{"compound": "AgCrTiS4", "space_group": "Imma", "method": "r²SCAN", "computed band gap [eV]": 0.11}